According to r2SCAN + SOC, MgFeZn (Imma) has a MAE/V of 0.37 MJ/m³ and a MCA energy of 0.11 meV per magnetic atom.
According to r2SCAN + SOC, Cu₃Ni (R-3m, No. 166) has a MAE/V of 0.048 MJ/m³ and a MCA energy of 0.013 meV per magnetic atom.